Calculated properties

| crystal | space group | case | theory | remark | result |
|---|---|---|---|---|---|
| ordered Hf₀.₅Zr₀.₅O₂ | Pc | Al_Zr-Y_Zr, polar orthorhombic phase, Hf and Zr in alternate (001) planes, charge -1, spin 1/2, about C1 symmetry, nucleus: O with 1 Al at 2.00 Å, 1 Zr at 2.06 Å and 1 Hf at 2.17 Å, 2.3 Å from the atom with the most spin | r2SCAN on HSE06 geometries | this charge is never the stable one; in a test radical the isotropic part was over 25% off the all-electron value | ¹⁷O Fermi contact term -58.0 MHz; anisotropic ¹⁷O hyperfine coupling constant b (A∥ = a + 2b) -41.4 MHz |
| m-HfO₂ | - | Rhᵢ, charge 0, spin 1/2, about C1 symmetry, nucleus: O with 3 Hf at 2.09 to 2.15 Å and 1 Rh at 2.17 Å, 2.17 Å from the atom with the most spin | r2SCAN on HSE06 geometries | this charge is never the stable one; in a test radical the isotropic part was over 25% off the all-electron value | ¹⁷O Fermi contact term -34.6 MHz; anisotropic ¹⁷O hyperfine coupling constant b (A∥ = a + 2b) -9.53 MHz |
| alpha-Al₂O₃ | R3̄c | La_Al-Cuᵢ, charge 0, spin 1/2, about C1 symmetry, nucleus: O with 3 Al at 1.78 to 1.92 Å and 1 Cu at 1.95 Å, 1.95 Å from the atom with the most spin | PBEsol on HSE06 geometries | this charge is never the stable one | ¹⁷O Fermi contact term -160 MHz; anisotropic ¹⁷O hyperfine coupling constant b (A∥ = a + 2b) -20.9 MHz; ¹⁷O quadrupole coupling constant 1.85 MHz; atomic spin population (Voronoi partitioning) 0.138 electrons |
| MgO | - | Al_Mg-V_Mg, charge +1, spin 1, about C2v symmetry, nucleus: O with 6 Mg at 2.08 to 2.14 Å, 2.95 Å from the atom with the most spin, mean of 4 alike | PBEsol on HSE06 geometries | - | ¹⁷O Fermi contact term -0.52 MHz; anisotropic ¹⁷O hyperfine coupling constant b (A∥ = a + 2b) -2.88 MHz; ¹⁷O quadrupole coupling constant -0.66 MHz; atomic spin population (Voronoi partitioning) 0.036 electrons |
| cubic Y₂O₃ | - | N_O-Hᵢ, charge +1, spin 1/2, about C1 symmetry, nucleus: O with 4 Y at 2.17 to 2.35 Å, 4.6 Å from the atom with the most spin | PBEsol on HSE06 geometries | this charge is never the stable one | ¹⁷O Fermi contact term -1.58 MHz; anisotropic ¹⁷O hyperfine coupling constant b (A∥ = a + 2b) -3.56 MHz; ¹⁷O quadrupole coupling constant -0.70 MHz; atomic spin population (Voronoi partitioning) 0.023 electrons |
| GaP | - | O_P-S_P, charge +1, spin 1/2, about Cs symmetry, nucleus: O with 3 Ga at 2.00 to 2.01 Å, part of the defect, 2.84 Å from the atom with the most spin | HSE | this charge is never the stable one | ¹⁷O Fermi contact term -135 MHz; anisotropic ¹⁷O hyperfine coupling constant b (A∥ = a + 2b) -9.30 MHz; ¹⁷O quadrupole coupling constant 6.50 MHz; asymmetry parameter η 0.01; atomic spin population (Voronoi partitioning) 0.099 electrons; integrated s spin density inside the atomic PAW sphere 0.015 electrons |
| monoclinic ZrO2 | P21/c | Ge on Zr's site next to La on Zr's site, charge 0, spin 1/2, about C1 symmetry, nucleus: O with 3 Zr at 2.05 to 2.17 Å, 2.7 Å from the atom with the most spin | DD-PBE0 on HSE06 geometries | a lower, rearranged state exists | ¹⁷O Fermi contact term -2.95 MHz; anisotropic ¹⁷O hyperfine coupling constant b (A∥ = a + 2b) -3.38 MHz; ¹⁷O quadrupole coupling constant -0.60 MHz; atomic spin population (Voronoi partitioning) 0.018 electrons |
| α-quartz SiO₂ | P3₂21 | Ga_Si-Liᵢ, charge -1, spin 1/2, about C1 symmetry, nucleus: O with 1 Si at 1.57 Å and 1 Ga at 1.88 Å, 1.88 Å from the atom with the most spin | r2SCAN on HSE06 geometries | this charge is never the stable one; in a test radical the isotropic part was over 25% off the all-electron value | ¹⁷O Fermi contact term -123 MHz; anisotropic ¹⁷O hyperfine coupling constant b (A∥ = a + 2b) -19.4 MHz |
| monoclinic Ga₂O₃ | - | Mg_Ga-S_O, charge 0, spin 1/2, on the O site with 3 Ga at a mean 1.91 Å and the Ga site with 6 O at a mean 2.00 Å, about C1 symmetry, nucleus: O with 3 Ga at 1.88 to 2.04 Å, 2.49 Å from the atom with the most spin | DD-PBE0 on HSE06 geometries | this charge is never the stable one | ¹⁷O Fermi contact term -91.1 MHz; anisotropic ¹⁷O hyperfine coupling constant b (A∥ = a + 2b) -43.0 MHz; ¹⁷O quadrupole coupling constant 3.74 MHz; atomic spin population (Voronoi partitioning) 0.259 electrons |
| hexagonal GeO₂ | - | F_O-V_O, charge 0, spin 1/2, about C1 symmetry, nucleus: O with 2 Ge at 1.74 to 1.78 Å, 4.13 Å from the atom with the most spin | DD-PBE0 on HSE06 geometries | this charge is never the stable one | ¹⁷O Fermi contact term -59.8 MHz; anisotropic ¹⁷O hyperfine coupling constant b (A∥ = a + 2b) -12.1 MHz; ¹⁷O quadrupole coupling constant -7.23 MHz; atomic spin population (Voronoi partitioning) 0.069 electrons |
| hexagonal La₂O₃ | - | Zr_La-Oᵢ, charge +2, spin 1/2, about C1 symmetry, nucleus: O with 4 La at 2.37 to 2.40 Å, 2.76 Å from the atom with the most spin | r2SCAN on HSE06 geometries | in a test radical the isotropic part was over 25% off the all-electron value | ¹⁷O Fermi contact term -8.07 MHz; anisotropic ¹⁷O hyperfine coupling constant b (A∥ = a + 2b) -7.69 MHz |
| zircon-type HfSiO₄ | - | La_Hf-La_Hf, charge 0, spin 1, about C1 symmetry, nucleus: O with 1 Si at 1.65 Å and 2 Hf at 2.17 to 2.29 Å, 2.26 Å from the atom with the most spin | r2SCAN on HSE06 geometries | the defect's images may have set the spin's place; in a test radical the isotropic part was over 25% off the all-electron value | ¹⁷O Fermi contact term -30.3 MHz; anisotropic ¹⁷O hyperfine coupling constant b (A∥ = a + 2b) -25.7 MHz |
| tetragonal SrTiO₃ | - | Cr_Ti, charge +1, spin 1/2, about C1 symmetry, nucleus: O with 1 Cr at 1.78 Å, 1 Ti at 2.13 Å and 3 Sr at 2.70 to 2.80 Å, 1.78 Å from the atom with the most spin, mean of 2 alike | HSE | some of the distortion may be the host's own | ¹⁷O Fermi contact term -2.92 MHz; anisotropic ¹⁷O hyperfine coupling constant b (A∥ = a + 2b) -13.6 MHz; ¹⁷O quadrupole coupling constant -4.02 MHz; asymmetry parameter η 0.65; atomic spin population (Voronoi partitioning) 0.047 electrons; integrated p spin density inside the atomic PAW sphere 0.033 electrons |
| rutile SnO2 | P42/mnm | Nb on Sn's site next to Zn on Sn's site, charge 0, spin 1/2, about Cs symmetry, nucleus: O with 2 Sn at 2.14 to 2.17 Å and 1 Zn at 2.27 Å, with the most spin | r2SCAN on HSE06 geometries | in a test radical the isotropic part was over 25% off the all-electron value | ¹⁷O Fermi contact term -95.1 MHz; anisotropic ¹⁷O hyperfine coupling constant b (A∥ = a + 2b) -118 MHz |
| rutile TiO₂ | - | Ga_Ti-Hᵢ, charge -1, spin 1/2, about C1 symmetry, nucleus: O with 3 Ti at 1.89 to 2.04 Å, 2.04 Å from the atom with the most spin | PBEsol on HSE06 geometries | - | ¹⁷O Fermi contact term 3.45 MHz; anisotropic ¹⁷O hyperfine coupling constant b (A∥ = a + 2b) -1.61 MHz; ¹⁷O quadrupole coupling constant 0.98 MHz; atomic spin population (Voronoi partitioning) 0.010 electrons |
| ZrSiO4 | I41/amd | N on O's site next to Y on Zr's site, charge 0, spin 1, about Cs symmetry, nucleus: O with 1 Si at 1.58 Å, 1 Zr at 2.16 Å and 1 Y at 2.38 Å, 2.61 Å from the atom with the most spin | r2SCAN on HSE06 geometries | in a test radical the isotropic part was over 25% off the all-electron value | ¹⁷O Fermi contact term -3.86 MHz; anisotropic ¹⁷O hyperfine coupling constant b (A∥ = a + 2b) -3.28 MHz |
| wurtzite ZnO | P63mc | Ag on Zn's site next to N on O's site, charge +2, spin 1, about Cs symmetry, nucleus: O with 4 Zn at 1.90 to 2.01 Å, 2.86 Å from the atom with the most spin, mean of 2 alike | r2SCAN on HSE06 geometries | in a test radical the isotropic part was over 25% off the all-electron value | ¹⁷O Fermi contact term -4.62 MHz; anisotropic ¹⁷O hyperfine coupling constant b (A∥ = a + 2b) -1.80 MHz |